{"compound": "TiTaSi", "space_group": "P4/nmm, tetragonal", "method": "MVS", "density of states within about 0.2 eV of the Fermi level [states/eV per atom]": 0.510}
{"compound": "CaAg2La", "space_group": "Fm-3m", "system": "on the lattice of CaMg2La", "method": "PBEsol", "density of states within about 0.2 eV of the Fermi level [states/eV per atom]": 0.929, "mean Fermi velocity [10⁵ m/s]": 3.791, "Drude plasma energy (mean over directions) [eV]": 3.968, "resistivity times mean free path, ρλ (mean over directions) [10⁻¹⁶ Ω m²]": 14.20}
{"compound": "Hf3NbC2N2", "space_group": "P4/mmm", "method": "r2SCAN+SOC", "density of states within about 0.2 eV of the Fermi level [states/eV per atom]": 0.283}
{"compound": "Ca₂MgSnN", "space_group": "P4/mmm, tetragonal", "method": "r²SCAN", "remark": "doubtful", "density of states within about 0.2 eV of the Fermi level [states/eV per atom]": 0.366}
{"compound": "CeFeGe₃", "space_group": "I4mm, tetragonal", "method": "r²SCAN", "remark": "doubtful: the average over energy may be far from the value at the Fermi level itself, and can even change the other way", "density of states within about 0.2 eV of the Fermi level [states/eV per atom]": 0.850}
{"compound": "D022 NbPd₃", "method": "r²SCAN", "density of states within about 0.2 eV of the Fermi level [states/eV per atom]": 0.453, "mean Fermi velocity [10⁵ m/s]": 4.745}
{"compound": "BaPdCdGa", "space_group": "R3m, rhombohedral", "method": "HSE06", "density of states within about 0.2 eV of the Fermi level [states/eV per atom]": 0.482, "mean Fermi velocity [10⁵ m/s]": 6.122}
{"compound": "La2AgIn3", "space_group": "P3m1", "method": "r²SCAN", "density of states within about 0.2 eV of the Fermi level [states/eV per atom]": 0.163}